Within PBEsol on HSE06 geometries, Ga on Si's site next to Ga on Si's site in 4H-SiC (P63mc) (4H polytype, charge -1, spin 1/2, on the hexagonal site of Si and the hexagonal site of Si, about Cs symmetry, nucleus: C with 4 Si at 1.87 to 1.89 Å, 2.99 Å from the atom with the most spin, mean of 2 alike) is found to have an isotropic ¹³C hyperfine coupling a of 1.62 MHz, an axial ¹³C hyperfine coupling b (A∥ = a + 2b) of 2.90 MHz and a net spin on the atom (in its Voronoi cell) of 0.026 electrons.

Within DD-PBE0 on HSE06 geometries, substitutional hafnium (Hf_C) in cubic C (Fd-3m, no. 227) (charge +1, spin 1/2, about Cs symmetry, nucleus: C with 4 C at 1.49 to 1.58 Å and 1 Hf at 2.54 Å, 1.49 Å from the atom with the most spin, mean of 2 alike) is found to have an isotropic ¹³C hyperfine coupling a of -5.92 MHz, an axial ¹³C hyperfine coupling b (A∥ = a + 2b) of 3.05 MHz and a net spin on the atom (in its Voronoi cell) of 0.017 electrons.